rev-vdW-DF2 gives the reaction Rh(acac)(CO)2* → Rh(acac)(CO)* + CO* on Rh(211) precovered with 1.7 acac per nm² (1.78 nm² cell, acac: acetylacetonate) a breaking Rh-C bond distance at the TS of 2.48 angstrom, a ν_imag of the transition state (magnitude, slab frozen) of 125 cm-1, a net Bader charge of the adsorbate at the transition state of -0.95 e and a ZPVE correction to the forward barrier height of -0.11 eV.